Simulation summary

crystal; system; theory; remark; EIS relative to neutral DB + H₂O(g) [eV]
Si dangling bond with one Ge, one O and one Si neighbour near the interface of HfO₂/SiO₂ on (001)-oriented Si₀.₅Ge₀.₅ strained to Si; 0.4 Å into the Si0.5Ge0.5 from interface 4, the lower (001) face of Si0.5Ge0.5 against SiO2, total charge 0, reaction: Si• + H2O → Si-OH + H; LC-ωPBE; "one path at one site in one model; the molecule starts bonded to another atom; the released atom ends up bonded, not free; not checked against measurements"; -1.21